tetragonal F6InLiZn (space group No. 102)
functional: r2SCAN
number of 3d electrons per zinc atom in filled states: 10
occupied Zn 3d band center relative to the valence band maximum: -2.44 eV
number of 5s electrons per indium atom in filled states: 0.4
occupied In 5s band center relative to the valence band maximum: -4.76 eV
number of 5p electrons per indium atom in filled states: 0.5
occupied In 5p band center relative to the valence band maximum: -3.15 eV